Calculated properties

[transition-state theory on RPBE with r2SCAN+rVV10's prefactor] single Ru adatom on the Mo_0.75Ni_0.25 top layer of Mo(110) (remark: not checked against measurements; the added element's arrangement is assumed): hopping rate per path in the easiest direction at 25 °C = 3.1 s⁻¹, hopping rate per path in the easiest direction at 100 °C = 760 s⁻¹, hopping rate per path in the easiest direction at 250 °C = 400000 s⁻¹, hopping rate per path in the easiest direction at 400 °C = 1.3e+07 s⁻¹
[PBEsol ΔSCF on r2SCAN+rVV10 geometries] a-InGaZnO4 with OH coverage of 6.9 nm⁻², surface O atom (bonded to H and Ga, and to W of the adsorbate; donating an H bond to O; 1.4 Å below the adsorbate-free surface's top heavy atom) beside the adsorbed product of the step O-WF5* + H2O → O-WF4(OH)* + HF (earlier: WF6 binds at O-H and loses F as HF), at a coverage of 0.86/nm² (remark: its lab check passed, but had no case like this; one small patch, and a learned potential made the glass; the surface is metastable, as it has a lower form; the product may have lower forms): oxygen 1s ionisation energy referred to the adsorbate-free surface's vacuum level after calibration against a single measured line = 536.91 eV, O 1s CLS relative to the substrate component = 2.27 eV
[r2SCAN + a Boltzmann size-effect model] L12 Al3Lu, single-crystalline, (111) top surface, I ∥ [10-1], specularity parameter p = 0 at all surfaces (remark: not checked against measurements; its bulk resistivity comes from a calculation that missed its lab check): ρ(295 K) of a square wire, w = h = 5 nm = 28.1 μΩ-cm, ρ(295 K) of a square wire, w = h = 10 nm = 17.8 μΩ-cm, ρ(295 K) of a square wire, w = h = 20 nm = 12.4 μΩ-cm
[ωB97M-V//ωB97X-D3(BJ)] WHCl3⁺ → WCl3⁺ + H (gas phase) (remark: not checked against measurements; a ground state's spin is unsure): energy of dissociation at 0 K = 2.81 eV
[RPBE] Fe in Im-3m, C trapped at a vacancy, ferromagnetic phase, 5 Fe in the first coordination shell of C: Bader charge on C = -0.95 e, C Bader volume = 9.8 Å3, local magnetic moment on C = 0.17 μB, change in total magnetic moment relative to the perfect crystal = -1.2 μB
[PBE0-D3(BJ)//ωB97X-D3(BJ)] gaseous RuMe2⁻, quartet, anion of: dimethylruthenium (remark: a ground state's spin is unsure): E_elec(S = 1/2) − E_elec(S = 3/2) = 0.12 eV
[ωB97M-V//ωB97X-D3(BJ)] the gas-phase dissociation PbO → Pb + O (remark: not checked against measurements; an atom's spin-orbit lowering may be too small): D_0 = 3.87 eV
[r²SCAN] indium gallium oxide (amorphous, 2 In per 1 Ga), In atom (bonded to 6 O; 3.23 Å from the defect) at interstitial H (charge -1; as H on metal; nearest metals In at 1.9 Å, In at 1.9 Å, Ga at 2.5 Å, Ga at 2.6 Å and In at 3.2 Å) (remark: such values missed their lab check, which had only other elements; a learned potential made the glass; usually not the lowest form at this charge; includes a lasting rearrangement of the glass): quadrupole coupling constant C_Q of ¹¹⁵In = -159 MHz, electric field gradient asymmetry parameter = 0.25
[PBEsol on r2SCAN geometries] Ir atom inserted into amorphous Ta50N32O18, initial guess: largest voids, structure relaxed, mean across sites (remark: not checked against measurements; a learned potential made the glass; the glass settled further at some sites): incorporation energy with respect to bulk Ir = 0.80 eV
[r2SCAN+rVV10] a free-standing (111) film of 5 cation layers cut from polar orthorhombic (Pca21) Hf0.5Zr0.5O2, polar axis c, Hf and Zr in alternate planes, with 1 × (O replaced by 2 Cl) on each face per 45 Å² cell (remark: not checked against measurements; it may have no barrier to the lower form; only metastable): mean Bader charge of the cations in cation layer 1 from the face the polarization points toward = 2.61 e, mean Bader charge of the cations in cation layer 2 from the face the polarization points toward = 2.67 e, mean Bader charge of the cations in cation layer 3 from the face the polarization points toward = 2.67 e, mean Bader charge of the cations in cation layer 4 from the face the polarization points toward = 2.68 e, mean Bader charge of the cations in cation layer 5 from the face the polarization points toward = 2.64 e
[ωB97M(2) with measured sublimation enthalpies and rev-vdW-DF2's formation energy of the solid] reaction MoOCl4(g) + 5 SiH4(g) → MoSi2(s) + 2 SiCl2(g) + SiO(g) + 10 H2(g) (remark: the same calculation in ωB97M-V missed its lab check): enthalpy change of the reaction at 298 K = -1.03 eV
[r2SCAN-D4//ωB97X-D3(BJ)] the gas-phase dissociative ionization e⁻ + N2O → N2⁺ + O + 2 e⁻, parent molecule: nitrous oxide: 0 K thermochemical limit for the reaction = 17.78 eV
[B2GP-PLYP-D3(BJ)//ωB97X-D3(BJ)] gas-phase dissociative electron attachment e⁻ + Fe(CO)3(NMe3) → Fe(CO)3⁻ + NMe3 (remark: not checked against measurements; spin-contaminated; a ground state's spin is unsure): 0 K thermochemical limit for the reaction = -0.44 eV
[r²SCAN] polar orthorhombic (Pca21) Hf0.5Zr0.5O2 with Ba on 3.12% of the cation sites and compensating vacancies on 1.56% of the O sites, (001) layer strained biaxially by +1%, random alloy modelled by a single Zr16Hf15BaO63 SQS, no domain walls, long axis as 1 and polarization direction as 3, fluorite taken as the nonpolar reference (remark: not checked against measurements): clamped-film piezoelectric coefficient d33,f along the film normal = -4.86 pm/V
[r²SCAN] Cl substituting for Si at the (101) twin boundary in C54 TiSi2, one solute atom per 0.80 nm², with a the shortest axis and c the longest (remark: not checked against measurements; the host has moments that may be an artifact): Rice-Wang ΔW_sep per solute, no solute migration to a better surface site after cleavage (< 0 embrittling) = -3.39 eV, areal change in separation energy caused by the solute, with no solute rearrangement to other sites on the fracture surface = -0.68 J/m^2, free-surface segregation energy ΔE_seg^FS in TiSi2, relative to the solute on a substitutional bulk site, with the solute where cleavage leaves it (negative = segregation favored) = -3.34 eV
[ωB97M-V/SMD//B3LYP-D4] the aqueous cleavage of the In-N bond of [In(OH)3-NH2]⁻ (a cluster model of InN in an alkali) by H3PO4, 3 further explicit waters, etchant at 1 mol/L, a path on which the metal first binds the new group (remark: this method missed its lab check; the metal has fewer neighbors than in many solids, so may react far more easily than its film; the metal may hold too few waters; ωB97M-V's barriers on metals are below measured ones): ΔG‡ at 25 °C (maximum rise in G from the reactants or any prior minimum) = 49.7 kJ/mol, log10 of the pseudo-first-order Eyring rate constant per bond in s⁻¹ at 25 °C and 1 mol/L etchant = 4.1